Calculated properties

Q: What does HSE06 give for the In(Si) defect in ordered Sn0.5Ge0.25Si0.25 (P-6m2) (1 in 8) (remark: doubtful)?
A: The substitutional energy is 0.50 eV.

Task: estimate the GAM result for Hg substituting for Ag (site 2 of 4) in AgVO3 (P1) (1 in 8) (remark: doubtful: it includes the strain energy of another functional's geometry).
Answer: substitutional energy 1.00 eV

Q: What does r2SCAN give for Cu substituting for Ni (5-fold site) in HfTi2Ni2Si3 (Pm) (1 in 8)?
A: The substitutional energy is 0.88 eV.

Task: estimate the optPBE-vdW result for the Zr(Hf) defect in HfTaV2Ge2 (P4mm) (1 in 4).
Answer: substitutional energy -0.16 eV

Q: What does r2SCAN+rVV10 give for the Co(Ga) defect in Mg2GaSbN4 (Pmn2_1) (1 in 4)?
A: The substitutional energy is 2.42 eV.

Q: What does PBEsol+D3(BJ) give for P substituting for Zn in Cu2ZnSnS4 (I-4) (1 in 4) (remark: doubtful: it includes the strain energy of another functional's geometry)?
A: The substitutional energy is 3.23 eV.

Q: What does r2SCAN+D3(BJ)-ATM+SOC give for the Au(Pd) defect in RhPd3As8 (R-3) (1 in 6) (remark: doubtful: it includes the strain energy of another functional's geometry)?
A: The substitutional energy is 0.59 eV.

Q: What does rVV10 give for the Co(Pd) defect in Ti6PdIn (Pm-3) (1 in 4)?
A: The substitutional energy is 0.89 eV.

Task: estimate the r2SCAN+rVV10+SOC result for the Al(Sn) defect (site 3 of 3) in Pb5Sn3S4Se4 (Pmm2) (1 in 6) (remark: doubtful: it includes the strain energy of another functional's geometry).
Answer: substitutional energy 0.03 eV

Task: estimate the r2SCAN result for Y substituting for Ba in BaSc2ZrO6 (Pmn21) (1 in 4).
Answer: substitutional energy 0.13 eV

Task: estimate the r2SCAN+D3(BJ)-ATM result for the Ir(Zr) defect in K2NiF4-type Ba2ZrO4 (1 in 5).
Answer: substitutional energy 8.50 eV

Q: What does SevenNet-0 (machine-learned potential) give for Ru substituting for Fe in Mn3FeAl4 (P4/mmm) (1 in 4)?
A: The substitutional energy is -0.55 eV.

Task: estimate the HSE06 result for the Nb(Sc) defect in zircon-type ScVO4 (1 in 6).
Answer: substitutional energy 4.32 eV

Task: estimate the MACE-MPA-0 (machine-learned potential) result for P substituting for Sb (6-fold site) in a sheet of Bi2Sb2S3Se3 (1 in 12).
Answer: substitutional energy 0.65 eV

Q: What does LDA give for the As(S) defect (next to 3 Re) in TaRe3S4Te4 (R3m) (1 in 16) (remark: doubtful: it includes the strain energy of another functional's geometry)?
A: The substitutional energy is 1.29 eV.

Task: estimate the r2SCAN result for Au substituting for Hg (site 3 of 4) in CdHg2Te3 (P3m1) (1 in 12).
Answer: substitutional energy 0.70 eV